| Compound | Symmetry | Functional | Result | observed |
|---|---|---|---|---|
| tetragonal SrFeRhP2 | I-4m2, no. 119 | PBEsol | mean atomic volume 17 Å³ per atom | - |
| orthorhombic MoAl2 | Cmcm, no. 63 | PBEsol | theoretical band gap Eg 0.0 eV | MoAl2 (phase not stated): band gap 0 eV (metallic, no gap) |